Formula	Space group	Functional	Remark	Result
Ge2 Se6 Si1 (101̄)	C2/c	band alignment in G0W0 (on r²SCAN's bands)	about 0.4 eV more on a face of like energy	electron barrier height Φe from rutile-phase TiO₂ for the most stable surface in G0W0 0.22 eV
Al1 Mg1 O4 Sc1	P2₁/m	r²SCAN	-	theoretical density 3.52 g cm⁻³; energy of cohesion 6.35 eV per atom